According to r2SCAN+rVV10, C18H32CuN2O16 (space group P-1) has a calculated band gap of 1.8 eV.

According to HSE06, K2PuI4Cl2 (space group C2/m) has a calculated band gap of 1.4 eV.

At the HSE06 level, TlSrBr3 (space group P2_1/m) shows a calculated band gap of 4.4 eV.

According to HSE06, RaCd2Sb2 (space group P-3m1) has a calculated band gap of 0.5 eV.